We ran rev-vdW-DF2//r2SCAN+rVV10 on the etch reaction LaF3(s) + N2H4(g) → LaF3(N2H4)(g) of LaF3 bulk phase [P-3c1] (remark: only r2SCAN+rVV10 has a lab check's verdict) and found that its overall reaction energy per removed atom is 2.92 eV.
We ran ωB97M-V//r2SCAN+rVV10 on the reaction Al* + 3 F* + 2 SiH4(g) → Al vacancy + AlH2F(g) + 2 SiH3F(g) at a top Al atom (originally bonded to 2 O and 2 F) on a-Al2O3 with an areal fluorine density of 7.2×10¹⁴ cm⁻² (1.11 nm² surface cell) (remark: r2SCAN+rVV10 missed its lab check on which materials etch; one patch of a glass that a learned potential made; the surface is metastable, as it has a lower form) and found that its overall reaction energy per removed atom is 4.21 eV.
We ran rev-vdW-DF2//r2SCAN+rVV10 on the etch reaction AlF3(s) + HCl(g) → AlF2Cl(g) + HF(g) of AlF3 bulk phase [R-3c] (remark: only r2SCAN+rVV10 has a lab check's verdict) and found that its overall reaction energy per removed atom is 3.07 eV.
When the etch reaction MgF2(s) + NH3(g) → MgF2(NH3)(g) of bulk MgF2 [P42/mnm] is calculated with r2SCAN+rVV10, the overall reaction energy per removed atom is 3.09 eV.